Computed values

Within DFT-r2SCAN, V4Mo2C5 (space group C2/m) is found to have a shear modulus of 166 GPa and a Young's modulus (Y) of 403 GPa.
Al7O9N (space group C2/m) was studied in SCAN, where its V/N equals 9.8 Å^3/atom.